First-principles data

formula  system  functional  remark  energy of molecular adsorption, with negative values meaning bound [eV]
a-SiO2 (4.1 OH/nm²)  bis(ethylbenzene)molybdenum adsorbed on a full inhibitor layer of (dimethylamino)trimethylsilane (bound by SiMe3(NMe2) + H* → SiC3H9* + C2H7N; 2.8 per nm²), less one molecule per cell,, 1.45 nm² supercell  rev-vdW-DF2//r2SCAN+rVV10  not checked against measurements; one patch of a glass that a learned potential made; the slab has a lower form  -0.78
clean W(110) surface  1,3-diisopropylimidazol-2-ylidene adsorbed, 1.13 nm² supercell  r2SCAN+rVV10  -  -4.06
a-Si3N4 slab terminated by NH2 (4.3 nm⁻²) and NH (4.3 nm⁻²)  tetrakis(dimethylamido)hafnium adsorbed on a full inhibitor layer of butyltrihydroxysilane (bound by Si(nBu)(OH)3 + NH2* → SiC4H11O3* + NH3; 3.4 per nm²), 1.16 nm² supercell  HSE06-D3(BJ)//r2SCAN+rVV10  not checked against measurements; one patch of a glass that a learned potential made; the slab has a lower form  -0.78
clean Ru(0001) surface  trichloro(cyclopentadienyl)hafnium adsorbed on a full inhibitor layer of (dimethylamino)trimethylsilane (bound by SiMe3(NMe2) → SiC5H14N* + ½ H2; 1.9 per nm²), less one molecule per cell,, 1.57 nm² supercell  rev-vdW-DF2//r2SCAN+rVV10  not checked against measurements  -2.38